Calculated properties

- Ba2ZrTiS6 in Cm: r2SCAN+rVV10 cell volume per atom 24.3 Å3/atom
- BiRh15(BO3)16 in R-3: B3LYP calculated band gap Eg 3.00 eV
- Mg2SnSiP4 in Pc: r2SCAN+rVV10 bulk modulus K 71 GPa
- Mg3Zn2O5 in I4/mmm: HSE06 minimum vertical separation between the two lowest conduction bands near the CBM (HSE06, up to 5 eV) 2.23 eV
- Y18HfMo5O36 in P-3: r2SCAN+U cell volume per atom 14.3 Å3/atom
- BaCd3Al2Si2O10F2 in C2: HSE06 calculated smallest direct band-gap energy Eg,dir 4.69 eV, calculated band-gap energy (incl. SOC) 4.53 eV
- Th7Ge2S6 in Fm-3m: r2SCAN E_form -1.78 eV atom⁻¹
- paramelaconite (Cu4O3), (101) slab: r2SCAN+U+rVV10 (remark: may be polar) specific surface energy 1.19 J/m2
- TiNbGaGe3(010) surface in C2: r2SCAN specific surface energy 1.51 J/m2
- La2Ni3 in R-3m: r2SCAN crystal density 6.64 g/cm^3, formation energy ΔEcp relative to the most competing phases 73 meV atom⁻¹, E_coh 4.56 eV atom⁻¹, DOS(EF) 0.79 per eV per atom
- Sn2Nb2O7 in P-1: HSE06 calculated smallest direct band-gap energy Eg,dir 1.50 eV
- Cu3Au2(112) surface in I4/mmm: r2SCAN+rVV10 work function Φ 4.80 eV
- ScHf9N12 in C2/m: r2SCAN magnetic moment per atom 0.00 μ_B/atom
- ZrTaS4 in Pmc21: rev-vdW-DF2 calculated band gap Eg 0.00 eV
- VSbO5 in P4_12_12: r2SCAN+rVV10 crystal density 3.90 g/cm^3, formation energy ΔEcp relative to the most competing phases -11 meV atom⁻¹, E_coh 5.15 eV atom⁻¹
- Ti3AlN in Cmcm: r2SCAN cell volume per atom 13.8 Å3/atom